Calculated properties

Crystal  Case  Functional  Remark  ΔBE(Ga 2p) vs. the interior average of defect-free In₀.₅Ga₀.₅As [eV]
Al₂O₃ on In₀.₅Ga₀.₅As(001) with As termination  Ga atom (bonded to 3 As at 2.41 to 2.45 Å; 3.5 Å from the defect's centre; 2.9 Å into the In0.5Ga0.5As from the interface) at an As dangling bond (backed by one As, one Ga and one In) with O in place of the As (charge 0; 1.5 Å into the In0.5Ga0.5As from the interface) in a stack  r2SCAN ΔSCF on HSE06 geometries  atoms' shifts narrowly missed their lab check; one small model of the interface; the alloy is an ordered stand-in  0.30